Calculated properties

Calculations on the band of the Si-H stretch of SiH bonded to three C (the lower in wavenumber of 2 such; one mode per cell) at the reacting site before the step SiH4(g) → SiH3* + H* (at two bonded surface atoms (bare Si and bare C)) on otherwise hydrogen-terminated 4H-SiC(112̄0) surface (1.1 nm² cell) with PBEsol (remark: not checked against measurements) yield an IR intensity per cell with the field normal to the surface of 24 km/mol.
Calculations on the gas-phase silylation Ir(MeCp)(chd) + SiH4 → Ir(SiH3)(chd) + MeCpH (MeCpH: 1-methylcyclopentadiene, chd: 1,3-cyclohexadiene) with ωB97X-D3(BJ) yield a r(Ir–C) of the reacting bond in the first reactant of 2.18 Å, a Mayer bond order of the reacting Ir-C bond in the first reactant of 2.12, a q_Hirshfeld(Ir) in the first reactant of 0.15 e, a H–Si bond length (reacting bond, second reactant) of 1.48 Å and a Mayer bond order (MBO) of the reactive H–Si bond in the second reactant of 0.96.
Calculations on the gas-phase reaction Mo2Cl10 → 2 MoCl5 with r2SCAN+rVV10//PBE0-D3(BJ) (remark: not checked against measurements; a ground state's spin is unsure) yield a ΔH_diss(298 K) of 57.9 kJ mol⁻¹.
Calculations on the reaction TaCl5 → TaCl4* + Cl* (dissociative adsorption) on pristine Mo(110) surface (1.12 nm² cell) with r2SCAN+rVV10 (remark: not checked against measurements) yield an energy of adsorption before reaction, with negative values for bound states of -4.76 eV and an energy of the product at the best site found, relative to the separated reactants of -5.56 eV.
Calculations on a Zn atom (bonded to 5 O at 1.98 to 2.43 Å) in amorphous phase of In-Ga-Zn-O with 5:1:6 cation stoichiometry (defect-free, quenched sample 4) with r²SCAN (remark: such values missed their lab check; a learned potential made the glass) yield a ⁶⁷Zn quadrupolar coupling constant C_Q of 24.3 MHz and an electric-field-gradient (EFG) asymmetry η of 0.75.
With r²SCAN, we obtain for a CuInP2S6-type monolayer of CuInP2Se6 (in a form with no polar shift, on its own relaxed lattice) (remark: not checked against measurements) a total energy minus that of the polar form of 155.63 meV per 10-atom cell.
Calculations on the gas-phase ion-pair formation e⁻ + AlCl(NHtBu) → AlCl⁻ + NHtBu⁺ (rearranged) + e⁻ with r2SCAN-D4//ωB97X-D3(BJ) (remark: not checked against measurements) yield an E_th (thermochemical, 0 K) of 7.09 eV.
Calculations on near-interface H interstitial in nitrided SiO₂/4H-SiC on the polar faces (1.0 Å into the amorphous SiO2 from interface 2, the C face, (000-1), of 4H-SiC against nitrided SiO2, bonded to 1 O at charge +1, bonded to 1 O at charge -1) with TASK (remark: one site in one model; shallow levels aren't counted; the H stays a proton, with its electrons on the stack's own atoms) yield a stable charge state q at E_F = E_V (4H-SiC) of 1 e and an equilibrium charge state at E_F = E_C in 4H-SiC of -1 e.